{"compound": "YAgHfS4", "space_group": "#74", "system": "600 K", "method": "DFT (r2SCAN)", "ω at 50% κ_ph accumulation [1/cm]": 29, "ω at 90% κ_ph accumulation [1/cm]": 118}
{"compound": "SbS2", "space_group": "#12", "system": "free carriers (electrons)", "method": "r²SCAN + SOC", "remark": "The undoped crystal's own electrons and holes change the coefficient by 10 μV/K or more up to 10¹⁸ per cm³ at 900 K, and the second set's often at heavier doping and lower temperature too. Those values hang on the gap, and on giving electrons and holes the same relaxation time. r2SCAN usually makes a gap too narrow. HSE06 gives these bands a gap of 1.34 eV", "S (900 K, doping 1e+18 cm⁻³) [μV K⁻¹]": -462, "S (900 K, doping 1e+19 cm⁻³) [μV K⁻¹]": -464, "S (900 K, doping 1e+20 cm⁻³) [μV K⁻¹]": -277, "S (900 K, doping 1e+21 cm⁻³) [μV K⁻¹]": -113}
{"compound": "Sr3CaNi2W2O12", "space_group": "P1", "method": "r²SCAN+U and HSE06", "remark": "signs depend on the cell's orientation", "piezoelectric strain constant d21 [pC/N]": 0.3, "piezoelectric strain constant d22 [pC/N]": 0.7, "piezoelectric strain constant d23 [pC/N]": -0.6, "piezoelectric strain constant d24 [pC/N]": -1.6, "piezoelectric strain constant d25 [pC/N]": -0.3, "piezoelectric strain constant d26 [pC/N]": -0.5}
{"compound": "InAl2N3", "space_group": "Cmc21", "method": "DFT (r2SCAN)", "remark": "signs depend on the cell's orientation", "piezoelectric coefficient e15 [C/m²]": 0.39, "piezoelectric coefficient e24 [C/m²]": 0.36, "piezoelectric coefficient e31 [C/m²]": 0.64, "piezoelectric coefficient e32 [C/m²]": 0.60, "piezoelectric coefficient e33 [C/m²]": -1.48}
{"compound": "ZnGaPS", "space_group": "#160", "system": "free carriers (electrons)", "method": "HSE06 + SOC", "S (300 K, doping 1e+18 cm⁻³) [μV K⁻¹]": -466, "S (300 K, doping 1e+19 cm⁻³) [μV K⁻¹]": -273, "S (300 K, doping 1e+20 cm⁻³) [μV K⁻¹]": -114, "S (300 K, doping 1e+21 cm⁻³) [μV K⁻¹]": -43}
{"compound": "TiS2", "space_group": "#166", "system": "free holes", "method": "HSE06 + SOC", "largest ratio of power factor to scattering time at 300 K [×10¹⁰ W/(m K² s)]": 10, "largest ratio of power factor to scattering time at 600 K [×10¹⁰ W/(m K² s)]": 28, "largest ratio of power factor to scattering time at 900 K [×10¹⁰ W/(m K² s)]": 48}
{"compound": "CuPt2S4", "space_group": "#10", "method": "DFT (r2SCAN)", "lattice dilation term of the bandgap temperature coefficient at 300 K [meV/K]": -0.07, "band gap shift due to zero-point lattice expansion [meV]": -14, "thermal expansion contribution to the band gap renormalization at 300 K (including zero-point expansion) [meV]": -27}
{"compound": "HgCd3Te4", "space_group": "#115", "system": "free carriers (electrons)", "method": "r²SCAN + SOC", "remark": "The undoped crystal's own electrons and holes change the coefficient by 10 μV/K or more up to 10¹⁸ per cm³ at 900 K, and the second set's often at heavier doping and lower temperature too. Those values hang on the gap, and on giving electrons and holes the same relaxation time. r2SCAN usually makes a gap too narrow. HSE06 gives these bands a gap of 0.84 eV", "S (600 K, doping 1e+18 cm⁻³) [μV K⁻¹]": -237, "S (600 K, doping 1e+19 cm⁻³) [μV K⁻¹]": -96}
{"compound": "La2Ti4O11", "space_group": "#15", "system": "free carriers (electrons)", "method": "r²SCAN + SOC", "remark": "The electrons are so heavy that they may hop rather than move in bands, which the calculation assumes", "S (900 K, doping 1e+18 cm⁻³) [μV K⁻¹]": -813, "S (900 K, doping 1e+19 cm⁻³) [μV K⁻¹]": -614, "S (900 K, doping 1e+20 cm⁻³) [μV K⁻¹]": -416, "S (900 K, doping 1e+21 cm⁻³) [μV K⁻¹]": -216}
{"compound": "Ag3PO4", "space_group": "#15", "method": "r²SCAN + SOC", "remark": "The undoped crystal's own electrons and holes change the coefficient by 10 μV/K or more up to 10¹⁸ per cm³ at 600 K and up to 10¹⁹ at 900 K, and the second set's often at heavier doping and lower temperature too. Those values, of which some even have their sign reversed, hang on the gap, and on giving electrons and holes the same relaxation time. r2SCAN usually makes a gap too narrow. HSE06 gives these bands a gap of 1.76 eV", "thermoelectric power of the undoped crystal along its lowest-resistivity direction at 600 K [μV K⁻¹]": -364, "thermoelectric power of the undoped crystal along its lowest-resistivity direction at 900 K [μV K⁻¹]": -290, "undoped Seebeck coefficient along the second-best conducting direction at 600 K [μV K⁻¹]": -419, "undoped Seebeck coefficient along the second-best conducting direction at 900 K [μV K⁻¹]": -330, "thermopower S at 600 K (undoped, direction of third-highest electrical conductivity) [μV K⁻¹]": -338, "thermopower S at 900 K (undoped, direction of third-highest electrical conductivity) [μV K⁻¹]": -283}
{"compound": "Bi3W2SbO12", "space_group": "#1", "system": "free carriers (electrons)", "method": "HSE06 + SOC", "S (600 K, doping 1e+18 cm⁻³) [μV K⁻¹]": -610, "S (600 K, doping 1e+19 cm⁻³) [μV K⁻¹]": -413, "S (600 K, doping 1e+20 cm⁻³) [μV K⁻¹]": -220, "S (600 K, doping 1e+21 cm⁻³) [μV K⁻¹]": -66}
{"compound": "HfZrO4", "space_group": "#115", "system": "free holes", "method": "HSE06 + SOC", "largest ratio of power factor to scattering time at 300 K [×10¹⁰ W/(m K² s)]": 54, "largest ratio of power factor to scattering time at 600 K [×10¹⁰ W/(m K² s)]": 95, "largest ratio of power factor to scattering time at 900 K [×10¹⁰ W/(m K² s)]": 120}